DFT results

Calculations on Mg2PoTe (space group No. 55) (ion: Mg, by: vacancy, directions: 1) with r2SCAN+rVV10 (on a learned potential's structures, which DFT didn't relax again where its forces were small, with any size correction from that potential's own relaxations) yield an E_m(V_Mg) of 0.67 eV.